Computed values

GeSiBr (P63/mmc), temperature: 300, bands: hse06, carriers: electrons, doping: 19 | AMSET (r²SCAN's bands fitted to HSE06's, with spin-orbit coupling) | n-type carrier mobility at 300 K computed with AMSET 631 cm2/V·s | second-best-axis μn at 300 K computed with AMSET 947 cm2/V·s | Fröhlich scattering fraction for electrons in the impurity-free crystal at 300 K 71 % | electron POP scattering rate at 300 K (undoped crystal) 12.6 per ps | AMSET carrier mobility at an n-type doping level of 10¹⁹ cm⁻³ and T = 300 K 321 cm2/V·s | AMSET n-type conductivity at 300 K for n = 10¹⁹ cm⁻³ 515 S/cm